Computed values

| crystal | symmetry | method | E_form [eV atom⁻¹] |
|---|---|---|---|
| RbTl(IO3)2 | R3m | r2SCAN | -0.78 |